DFT results

| crystal | symmetry | theory | result |
|---|---|---|---|
| Hf1 O9 Se3 | Cc | r²SCAN + SOC | valence spin splitting 0.00 meV; conduction spin splitting 21 meV; conduction spin splitting coefficient α 0.20 eV Å |
| I1 In1 O6 Sr2 | C2/m | r²SCAN + SOC | valence spin splitting 0.00 meV; valence spin splitting coefficient α 0.00 eV Å; conduction spin splitting 0.00 meV; conduction spin splitting coefficient α 0.00 eV Å |
| cuprite-type silver oxide | - | r²SCAN + SOC | valence spin splitting 0.00 meV; valence spin splitting coefficient α 0.00 eV Å; conduction spin splitting 0.00 meV; conduction spin splitting coefficient α 0.00 eV Å |
| C1 I2 N2 Sr2 | C2/m | r²SCAN + SOC | valence spin splitting 0.00 meV; valence spin splitting coefficient α 0.00 eV Å; conduction spin splitting 0.00 meV; conduction spin splitting coefficient α 0.00 eV Å |
| C3H12N12O2 | P-1 | r²SCAN + SOC | valence spin splitting 0.00 meV; valence spin splitting coefficient α 0.00 eV Å; conduction spin splitting 0.00 meV; conduction spin splitting coefficient α 0.00 eV Å |
| RuSi2 | Cmce | r²SCAN + SOC | valence spin splitting 0.00 meV; valence spin splitting coefficient α 0.00 eV Å; conduction spin splitting 0.00 meV; conduction spin splitting coefficient α 0.00 eV Å |
| Ag2 Lu1 O4 Sc1 | P-3m1 | r²SCAN + SOC | valence spin splitting 0.00 meV; valence spin splitting coefficient α 0.00 eV Å; conduction spin splitting 0.00 meV; conduction spin splitting coefficient α 0.00 eV Å |
| Ag8 Se6 Ti1 | Pmn21 | r²SCAN + SOC | valence spin splitting 0.00 meV; valence spin splitting coefficient α 0.16 eV Å; conduction spin splitting 0.00 meV; conduction spin splitting coefficient α 0.15 eV Å |